Computed values

[r2SCAN+U] RbCuFeF7 [No. 8]: ρ_calc = 4.04 g/cm^3, energy above the convex hull of competing phases = -1 meV atom⁻¹